DFT results

Formula, Symmetry, System, Method, Theoretical bandgap energy [eV]
orthorhombic ZrV2C2, Immm, on the lattice of ZrNb2C2, HSE, 0.0